Calculated properties

Within r2SCAN+rVV10 with HSE06 band edges, the B1 NaI(100)/cubic CdTe(100) heterojunction, fit 2 is found to have a valence-band offset (NaI minus CdTe) of -1.63 eV and a conduction-band offset (NaI minus CdTe) of 1.54 eV.
the cubic LiCl(100)/cubic CuBr(100) heterojunction was studied in r2SCAN+rVV10 with HSE06 band edges, where its valence-band offset (LiCl minus CuBr) equals -2.59 eV and its conduction-band offset (LiCl minus CuBr) equals 3.12 eV.
the cubic CdS(110)/hexagonal InGaO$_{3}$(11$\bar{2}$0) heterojunction was studied in r2SCAN+rVV10 with HSE06 band edges, where its valence-band offset (CdS minus InGaO$_{3}$) equals 1.60 eV and its conduction-band offset (CdS minus InGaO$_{3}$) equals 0.414 eV.
Within r2SCAN+rVV10 with HSE06 band edges, the tetragonal ZrO$_{2}$(001)/tetragonal Cu$_{2}$CdSnS$_{4}$(001) heterojunction is found to have a valence-band offset (ZrO$_{2}$ minus Cu$_{2}$CdSnS$_{4}$) of -3.73 eV and a conduction-band offset (ZrO$_{2}$ minus Cu$_{2}$CdSnS$_{4}$) of 0.897 eV.
Within r2SCAN+rVV10 with HSE06 band edges, the cubic Ar(100)/cubic GaP(110) heterojunction is found to have a valence-band offset (Ar minus GaP) of -5.44 eV and a conduction-band offset (Ar minus GaP) of 2.76 eV.
the cubic SrF$_{2}$(110)/cubic TiNiSn(110) heterojunction was studied in r2SCAN+rVV10 with HSE06 band edges, where its valence-band offset (SrF$_{2}$ minus TiNiSn) equals -5.52 eV and its conduction-band offset (SrF$_{2}$ minus TiNiSn) equals 2.95 eV.
the cubic ZnSe(111)A/4H-CdBr$_{2}$(0001) [4H polytype] heterojunction was studied in r2SCAN+rVV10 with HSE06 band edges, where its valence-band offset (ZnSe minus CdBr$_{2}$) equals 2.79 eV and its conduction-band offset (ZnSe minus CdBr$_{2}$) equals 1.24 eV.
the tetragonal HfO$_{2}$(001)/orthorhombic SrHfO$_{3}$(101) heterojunction was studied in r2SCAN+rVV10 with HSE06 band edges, where its valence-band offset (HfO$_{2}$ minus SrHfO$_{3}$) equals -1.13 eV and its conduction-band offset (HfO$_{2}$ minus SrHfO$_{3}$) equals -0.563 eV.
Within r2SCAN+rVV10 with HSE06 band edges, I-42d CuGaSe2(110) on F-43m GaP(110) is found to have a valence-band offset (CuGaSe$_{2}$ minus GaP) of 0.156 eV and a conduction-band offset (CuGaSe$_{2}$ minus GaP) of -0.693 eV.
P42/mnm ZnSb2O6(100) on P42/mnm MgSb2O6(100) was studied in r2SCAN+rVV10 with HSE06 band edges, where its valence-band offset (ZnSb$_{2}$O$_{6}$ minus MgSb$_{2}$O$_{6}$) equals 0.0329 eV and its conduction-band offset (ZnSb$_{2}$O$_{6}$ minus MgSb$_{2}$O$_{6}$) equals -0.427 eV.
Within r2SCAN+rVV10 with HSE06 band edges, the cubic CdTe(111)B/orthorhombic BaI$_{2}$(001) heterojunction is found to have a valence-band offset (CdTe minus BaI$_{2}$) of 1.68 eV and a conduction-band offset (CdTe minus BaI$_{2}$) of -0.930 eV.
Within r2SCAN+rVV10 with HSE06 band edges, P-3m1 La2O2S(01-11) on P-3m1 Sm2O2S(01-11) (remark: 4f levels left out) is found to have a valence-band offset (La$_{2}$O$_{2}$S minus Sm$_{2}$O$_{2}$S) of -0.308 eV and a conduction-band offset (La$_{2}$O$_{2}$S minus Sm$_{2}$O$_{2}$S) of -0.158 eV.
the cubic GaP(100)/cubic LaAlO$_{3}$(100) heterojunction, fit 3 was studied in r2SCAN+rVV10 with HSE06 band edges, where its valence-band offset (GaP minus LaAlO$_{3}$) equals 2.79 eV and its conduction-band offset (GaP minus LaAlO$_{3}$) equals 0.135 eV.
Within r2SCAN+rVV10 with HSE06 band edges, Fm-3m BaO(100) on R-3m KHoS2(10-14), fit 2 (remark: 4f levels left out) is found to have a valence-band offset (BaO minus KHoS$_{2}$) of -0.104 eV and a conduction-band offset (BaO minus KHoS$_{2}$) of -0.0574 eV.
Within r2SCAN+rVV10 with HSE06 band edges, the cubic AgBr(100)/cubic SrTiO$_{3}$(100) heterojunction is found to have a valence-band offset (AgBr minus SrTiO$_{3}$) of 0.967 eV and a conduction-band offset (AgBr minus SrTiO$_{3}$) of -0.424 eV.
Pca21 Bi2MoO6(100) on P63/mmc MoSe2(0001) was studied in r2SCAN+rVV10 with HSE06 band edges, where its valence-band offset (Bi$_{2}$MoO$_{6}$ minus MoSe$_{2}$) equals -1.65 eV and its conduction-band offset (Bi$_{2}$MoO$_{6}$ minus MoSe$_{2}$) equals -0.00981 eV.
the tetragonal SnO$_{2}$(100)/monoclinic Ta$_{2}$O$_{5}$(100) heterojunction, fit 3 was studied in r2SCAN+rVV10 with HSE06 band edges, where its valence-band offset (SnO$_{2}$ minus Ta$_{2}$O$_{5}$) equals -0.473 eV and its conduction-band offset (SnO$_{2}$ minus Ta$_{2}$O$_{5}$) equals -2.31 eV.
Within r2SCAN+rVV10 with HSE06 band edges, the orthorhombic BaZnF$_{4}$(110)/cubic SrTiO$_{3}$(110) heterojunction is found to have a valence-band offset (BaZnF$_{4}$ minus SrTiO$_{3}$) of -2.06 eV and a conduction-band offset (BaZnF$_{4}$ minus SrTiO$_{3}$) of 1.77 eV.
Within r2SCAN+rVV10 with HSE06 band edges, the perovskite KTaO$_{3}$(110)/cubic Li$_{2}$S(110) heterojunction is found to have a valence-band offset (KTaO$_{3}$ minus Li$_{2}$S) of -2.96 eV and a conduction-band offset (KTaO$_{3}$ minus Li$_{2}$S) of -3.85 eV.
the cubic CaF$_{2}$(111)/scheelite-type CaZnF$_{4}$(112) heterojunction was studied in r2SCAN+rVV10 with HSE06 band edges, where its valence-band offset (CaF$_{2}$ minus CaZnF$_{4}$) equals -0.604 eV and its conduction-band offset (CaF$_{2}$ minus CaZnF$_{4}$) equals 1.07 eV.
the monoclinic Ga$_{2}$O$_{3}$(100)/orthorhombic PbZrO$_{3}$(001) heterojunction was studied in r2SCAN+rVV10 with HSE06 band edges, where its valence-band offset (Ga$_{2}$O$_{3}$ minus PbZrO$_{3}$) equals -1.22 eV and its conduction-band offset (Ga$_{2}$O$_{3}$ minus PbZrO$_{3}$) equals -0.586 eV.
the cubic NaBr(100)/cubic AlAs(100) heterojunction, fit 2 was studied in r2SCAN+rVV10 with HSE06 band edges, where its valence-band offset (NaBr minus AlAs) equals -3.00 eV and its conduction-band offset (NaBr minus AlAs) equals 0.360 eV.
the cubic SrO(100)/trigonal Hf$_{2}$N$_{2}$S(01$\bar{1}$1) heterojunction was studied in r2SCAN+rVV10 with HSE06 band edges, where its valence-band offset (SrO minus Hf$_{2}$N$_{2}$S) equals -1.16 eV and its conduction-band offset (SrO minus Hf$_{2}$N$_{2}$S) equals 1.86 eV.
the cubic LiI(100)/tetragonal InGaAs$_{2}$(100) [zincblende (110)] heterojunction, fit 3 was studied in r2SCAN+rVV10 with HSE06 band edges, where its valence-band offset (LiI minus InGaAs$_{2}$) equals -1.57 eV and its conduction-band offset (LiI minus InGaAs$_{2}$) equals 2.84 eV.